Simulation summary

According to r2SCAN+U with the gap of HSE06, with independent particles, KNiSbO<sub>4</sub> (space group Cm, no. 8) has a k (film, λ = 193 nm) of 0.45 and a n (film, λ = 193 nm) of 2.02.
According to r2SCAN+rVV10, with independent particles, AgCdSb (space group F-43m, no. 216) has a k (film, λ = 193 nm) of 1.71, a n (film, λ = 193 nm) of 0.82 and an absorber thickness for OD = 3 at λ = 193 nm of 67 nm.
At the r2SCAN+U with the gap of HSE06, with independent particles level, Li<sub>2</sub>Cu<sub>5</sub>Si<sub>4</sub>O<sub>14</sub> (space group P-1, no. 2) shows a k (film, λ = 193 nm) of 0.29 and a n (film, λ = 193 nm) of 1.81.
According to r2SCAN, with independent particles, cubic perovskite barium bismuth oxide has a k (film, λ = 193 nm) of 0.87, a n (film, λ = 193 nm) of 2.33 and an absorber thickness for OD = 3 at λ = 193 nm of 119 nm.
According to r2SCAN+U with the gap of HSE06, with independent particles, MgNi<sub>4</sub>O<sub>5</sub>(O<sub>2</sub>)<sub>2</sub> (space group P2/c, no. 13) has a k (film, λ = 193 nm) of 0.71 and a n (film, λ = 193 nm) of 1.33.
At the r2SCAN+rVV10, with independent particles level, Ni7InAs2 (space group I4/mmm) shows a k (film, λ = 193 nm) of 1.76, a n (film, λ = 193 nm) of 1.78 and an absorber thickness for OD = 3 at λ = 193 nm of 61 nm.
According to r2SCAN, with independent particles, Ba<sub>3</sub>RhO<sub>5</sub> (space group Immm, no. 71) has a k (film, λ = 193 nm) of 0.76 and a n (film, λ = 193 nm) of 1.81.
At the r2SCAN, with independent particles level, MnFeCo<sub>2</sub> (space group Fm-3m, no. 225) shows a k (film, λ = 193 nm) of 1.89 and a n (film, λ = 193 nm) of 0.91.
At the r2SCAN with the gap of HSE06, with independent particles level, Sm<sub>6</sub>OsO<sub>12</sub> (space group R-3, no. 148) shows a k (film, λ = 193 nm) of 0.18 and a n (film, λ = 193 nm) of 2.33.
At the r2SCAN with the gap of HSE06, with independent particles level, monocalcium silicate (space group P2<sub>1</sub>/c, no. 14) shows a k (film, λ = 193 nm) of 0.00 and a n (film, λ = 193 nm) of 1.88.
According to r2SCAN, with independent particles, Fe<sub>13</sub>Co<sub>2</sub> (space group C2/m, no. 12) has a k (film, λ = 193 nm) of 1.61, a n (film, λ = 193 nm) of 0.82 and an absorber thickness for OD = 3 at λ = 193 nm of 71 nm.
According to r2SCAN with the gap of HSE06, with independent particles, dicalcium cuprate (space group Immm, no. 71) has a k (film, λ = 193 nm) of 0.58, a n (film, λ = 193 nm) of 2.31 and an absorber thickness for OD = 3 at λ = 193 nm of 180 nm.
According to r2SCAN+rVV10, with independent particles, BiSc<sub>3</sub>Te<sub>2</sub> (space group R-3m, no. 166) has a k (film, λ = 193 nm) of 2.07 and a n (film, λ = 193 nm) of 1.78.
At the r2SCAN, with independent particles level, Ho<sub>2</sub>Cr<sub>2</sub>C<sub>3</sub> (space group C2/m, no. 12) shows a k (film, λ = 193 nm) of 1.79, a n (film, λ = 193 nm) of 1.81 and an absorber thickness for OD = 3 at λ = 193 nm of 60 nm.
At the r2SCAN, with independent particles level, Mg<sub>3</sub>Rh<sub>3</sub>Sn (space group R3m, no. 160) shows a k (film, λ = 193 nm) of 1.34 and a n (film, λ = 193 nm) of 1.38.
At the r2SCAN, with independent particles level, rock-salt tantalum monocarbide (space group Fm-3m, no. 225) shows a k (film, λ = 193 nm) of 2.14 and a n (film, λ = 193 nm) of 2.09.
According to r2SCAN, with independent particles, Mg<sub>14</sub>ZnBi (space group P-6m2, no. 187) has a k (film, λ = 193 nm) of 1.54 and a n (film, λ = 193 nm) of 0.15.
According to r2SCAN, with independent particles, D03 Ni<sub>3</sub>Sn has a k (film, λ = 193 nm) of 1.94 and a n (film, λ = 193 nm) of 1.98.
At the r2SCAN+U with the gap of HSE06, with independent particles level, Cu<sub>3</sub>Ti<sub>4</sub>O<sub>12</sub> (space group Immm, no. 71) shows a k (film, λ = 193 nm) of 1.13 and a n (film, λ = 193 nm) of 1.45.
At the r2SCAN+rVV10, with independent particles level, In2Sn3Sb2 (space group Pnnm) shows a k (film, λ = 193 nm) of 1.96, a n (film, λ = 193 nm) of 0.49 and an absorber thickness for OD = 3 at λ = 193 nm of 60 nm.
At the r2SCAN, with independent particles level, LaPdSn3 (space group Cmmm) shows a k (film, λ = 193 nm) of 2.16, a n (film, λ = 193 nm) of 1.16 and an absorber thickness for OD = 3 at λ = 193 nm of 52 nm.
According to r2SCAN, with independent particles, MnCo<sub>8</sub> (space group I4/mmm, no. 139) has a k (film, λ = 193 nm) of 1.91, a n (film, λ = 193 nm) of 1.25 and an absorber thickness for OD = 3 at λ = 193 nm of 58 nm.
At the r2SCAN+rVV10, with independent particles level, antiperovskite Ba<sub>3</sub>SnO (space group Pm-3m, no. 221) shows a k (film, λ = 193 nm) of 1.13, a n (film, λ = 193 nm) of 0.89 and an absorber thickness for OD = 3 at λ = 193 nm of 100 nm.
According to r2SCAN, with independent particles, La<sub>9</sub>In<sub>3</sub>C<sub>2</sub> (space group P4/mmm, no. 123) has a k (film, λ = 193 nm) of 1.75, a n (film, λ = 193 nm) of 0.98 and an absorber thickness for OD = 3 at λ = 193 nm of 65 nm.
According to r2SCAN with the gap of HSE06, with independent particles, MgB<sub>2</sub>C<sub>2</sub> (space group Pnnm, no. 58) has a k (film, λ = 193 nm) of 1.25 and a n (film, λ = 193 nm) of 1.72.
At the r2SCAN with the gap of HSE06, with independent particles level, AlGeTe<sub>3</sub> (space group P-31m, no. 162) shows a k (film, λ = 193 nm) of 2.55 and a n (film, λ = 193 nm) of 1.78.
At the r2SCAN, with independent particles level, ScRu2B3 (space group Cmcm) shows a k (film, λ = 193 nm) of 1.99, a n (film, λ = 193 nm) of 1.91 and an absorber thickness for OD = 3 at λ = 193 nm of 53 nm.
According to r2SCAN, with independent particles, CdBiAs (space group P1, no. 1) has a k (film, λ = 193 nm) of 1.84 and a n (film, λ = 193 nm) of 0.81.
At the r2SCAN+rVV10 with the gap of HSE06, with independent particles level, KErTe<sub>2</sub> (space group R-3m, no. 166) shows a k (film, λ = 193 nm) of 1.80 and a n (film, λ = 193 nm) of 2.39.
According to r2SCAN, with independent particles, LaY<sub>2</sub>OsSi<sub>2</sub> (space group Pnma, no. 62) has a k (film, λ = 193 nm) of 1.94, a n (film, λ = 193 nm) of 1.52 and an absorber thickness for OD = 3 at λ = 193 nm of 56 nm.
According to r2SCAN with the gap of HSE06, with independent particles, La<sub>6</sub>Ga<sub>11</sub>NbO<sub>28</sub> (space group C2, no. 5) has a k (film, λ = 193 nm) of 0.35 and a n (film, λ = 193 nm) of 2.34.
According to r2SCAN+rVV10, with independent particles, Sb<sub>16</sub>Te<sub>3</sub> (space group R-3m, no. 166) has a k (film, λ = 193 nm) of 1.73 and a n (film, λ = 193 nm) of 0.91.